DFT results

Compound	Case	Functional	Remark	Result
T-phase (P42/nmc) ZrO₂ (101) film with 5 layers of metal ions and vacuum on both sides	1 oxygen per 45 Å² of each face exchanged for 2 chlorine apiece, indices for lattice parameters 3.6, 3.6 and 5.2 Å	one-shot HSE06 on r2SCAN+rVV10 orbitals and geometries	this method missed its lab check; the k-mesh can miss a band edge	average bulk-referenced IP of the two surfaces 9.41 eV
a free-standing (-111) film of 5 cation layers cut from monoclinic (P21/c) Hf0.5Zr0.5O2	Hf and Zr in alternate planes, with 3 NH3 taken up on each face per 44 Å² cell	r2SCAN+rVV10	the same calculation in HSE06 missed its lab check; sensitive to the arrangement of H; the k-mesh can miss a band edge	IE from the bulk valence band edge (higher-E_vac face) 4.56 eV; ionization energy from the bulk VBM at the surface with the lower vacuum level 4.54 eV
T-phase (P42/nmc) HfO₂ (101) film with 5 layers of metal ions and vacuum on both sides	ε_∥ = -3% (biaxial), both faces clean, (hkl) in the 3.6 × 3.6 × 5.2 Å setting	r2SCAN+rVV10	not checked against measurements; the k-mesh can miss a band edge	ionisation energy I (mean of top and bottom faces) 7.49 eV; average electron affinity (EA) of the top and bottom surfaces 2.63 eV; calculated band-gap energy (counting any surface states) 4.9 eV